First-principles data

sapphire (Al₂O₃), Oᵢ-Ga_Al pair, charge +1, spin 1/2, about C1 symmetry, nucleus: O with 4 Al at 1.85 to 2.05 Å, 2.26 Å from the atom with the most spin / hybrid DFT (HSE06) / net p spin on the atom (in its PAW sphere): 0.099 electrons
rutile SnO2 (P42/mnm), Cd on Sn's site, charge +1, spin 3/2, about C1 symmetry / DD-PBE0 on HSE06 geometries / net spin on all the Cd atoms: 0.15 electrons / net spin on all the O atoms: 2.90 electrons / net spin on all the Sn atoms: -0.04 electrons
antipolar orthorhombic (Pbca) ZrO2 with La on 6.25% of the cation sites and Ta on 6.25% of the cation sites, clamped to the polar phase's (001) plane at -2% biaxial strain, in its own lowest orientation, one quasi-random Zr28La2Ta2O64 cell / DFT (r2SCAN) (remark: not checked against measurements) / energy relative to the polar Pca21 film: -36.0 meV per formula unit
amorphous indium zinc oxide with an atomic In:Zn ratio of 5:1, In atom (bonded to 5 O; to 6 O without the defect; 2.66 Å from the defect) at an O vacancy (charge +2; the missing O was bonded to 4 In; nearest metals In at 2.3 Å, In at 2.7 Å, In at 2.7 Å, In at 2.9 Å and In at 3.5 Å) / DFT (r2SCAN) (remark: not checked against measurements; a learned potential made the glass; includes a lasting rearrangement of the glass; without the cell's charged background, about 0.2 eV higher per unit of positive charge; with the core hole its sign may differ) / initial-state In 1s binding-energy shift (relative to its element's mean in the defect-free film): -0.22 eV / initial-state In 1s binding-energy shift (relative to the same atom without the defect): 0.28 eV
CH₃CH(CH₃)OH* → CH₃CH(CH₂)OH* + H* on Ru(0001) precovered with 1.3 dmpd nm⁻², 1.59 nm² cell, dmpd: 2,4-dimethylpentadienyl / optB88-vdW//rev-vdW-DF2 (remark: the same calculation in rev-vdW-DF2 missed its lab check on clean surfaces' barriers) / activation barrier from the adsorbed reactant: 0.82 eV
Si dangling bond back-bonded to three O atoms near the interface of SiO₂ on Si₀.₇₅Ge₀.₂₅(001) strained to Si, 3.6 Å into the amorphous SiO2 from interface 2, total charge 0, reaction: Si• + H2O → Si-OH + H / HISS + transition-state theory with a kT/h prefactor (remark: one path at one site in one model; the bonds that change differ from those named; the released atom ends up bonded, not free; not checked against measurements) / log10 of the zero-point-corrected reverse rate per second (at 125 °C): -12.4 / log10 of the zero-point-corrected reverse rate per second (at 400 °C): -1.8
amorphous indium zinc oxide with an atomic In:Zn ratio of 2:1, 13 O atoms (those within 4 Å of the defect) at an O vacancy (charge +2; the missing O was bonded to 3 In and 1 Zn; nearest metals In at 2.3 Å, In at 2.5 Å, In at 2.6 Å, In at 2.8 Å and Zn at 2.9 Å) / DFT (r2SCAN) (remark: not checked against measurements; a learned potential made the glass; includes a lasting rearrangement of the glass; without the cell's charged background, about 0.2 eV higher per unit of positive charge) / mean initial-state O 1s binding-energy shift (relative to the same atoms without the defect): -0.16 eV
low quartz (SiO₂), Zr_Si-Zr_Si pair, charge -1, spin 1/2, about C1 symmetry, nucleus: Zr with 4 O at 1.93 to 1.97 Å, part of the defect, 3.06 Å from the atom with the most spin / r2SCAN on HSE06 geometries (remark: not checked against measurements; a lower, rearranged state exists) / quadrupole coupling eQVzz/h of ⁹¹Zr: 38.5 MHz